{"compound": "B3GaN4", "space_group": "P3m1", "method": "GFN1-xTB (tight binding)", "volume [Å3/atom]": 7}
{"compound": "Gd3KNa2S6", "space_group": "C2/m", "method": "DFT (r2SCAN)", "remark": "without LO-TO splitting", "maximum zone-center phonon frequency (no LO-TO splitting) [cm-1]": 273}
{"compound": "AlRh2NiC", "space_group": "P4/mmm", "method": "LDA (VWN)", "D(E) averaged from about 0.2 eV below to about 0.2 eV above E_F [states/eV per atom]": 0.700}
{"compound": "Ta7Cr", "space_group": "Cmmm", "method": "SevenNet-l3i5 (machine-learned potential)", "bulk modulus B_0 [GPa]": 195}
{"compound": "OsO4 (osmium oxide)", "space_group": "I-42m", "method": "DFT (LDA)", "lowest zone-center optical phonon frequency (negative if imaginary) [cm-1]": 124.8}
{"compound": "intermetallic LaScGa2", "space_group": "P4/mmm", "system": "+0.5% [001] uniaxial strain", "method": "DFT (r2SCAN)", "unit-cell edge length a [Å]": 3.545, "cell length c [Å]": 7.159, "ρ_calc [g/cm3]": 5.969, "average distance from each atom to its closest neighbor [Å]": 2.998, "d_min(La–first shell) [Å]": 3.277, "longest center-to-vertex distance in the La coordination polyhedron [Å]": 3.580}
{"compound": "Ga3Al2Bi2Sb3 (gallium aluminum bismuth antimonide)", "space_group": "C2", "method": "DFT (r2SCAN)", "volume [Å3/atom]": 30}
{"compound": "CsKSe (cesium potassium selenide)", "space_group": "P42/mmc", "method": "hybrid DFT (HSE06)", "E_form [eV atom⁻¹]": -1.1}
{"compound": "NaO3 (sodium oxide)", "space_group": "P21", "system": "under 5 GPa pressure", "method": "DFT (r2SCAN)", "remark": "doubtful: the cell's symmetry or starting geometry may have kept it from a lower structure", "unit-cell edge length a [Å]": 4.112, "b [Å]": 3.710, "ρ_calc [g/cm3]": 2.639, "relative volume change [%]": -13.97}
{"compound": "Cs3RbTe2 (cesium rubidium telluride)", "space_group": "P-4m2", "method": "DFT (PBEsol)", "bulk modulus B_0 [GPa]": 12}
{"compound": "intermetallic VCu", "space_group": "Cmmm", "system": "in the unit cell of VIr", "method": "DFT (r2SCAN)", "theoretical band gap [eV]": 0.0}
{"compound": "Ag2AsS3", "space_group": "Imm2", "method": "MACE-MPA-0 (machine-learned potential)", "E_form [eV atom⁻¹]": -0.1}
{"compound": "intermetallic Li5Cu3", "space_group": "P4/mmm", "method": "DFT (PBEsol)", "remark": "doubtful: two programs disagree under PBEsol", "volume [Å3/atom]": 14}
{"compound": "Ni3PtSi8 (nickel platinum silicide)", "space_group": "Pm-3m", "method": "PBEsol+DMFT", "theoretical band gap [eV]": 0.0}
{"compound": "ScIrRhGa", "space_group": "F-43m", "method": "DFT (PBEsol)", "E_form [eV atom⁻¹]": -0.9}
{"compound": "Mg3STe2", "space_group": "P-3m1", "system": "(10-10) plane strained biaxially by +2%, remaining dimensions unchanged", "method": "hybrid DFT (HSE06)", "theoretical direct band gap [eV]": 1.789, "E_strain [meV per atom]": 7.573, "mean in-plane stress σ_∥ (positive = tensile) [GPa]": 2.506}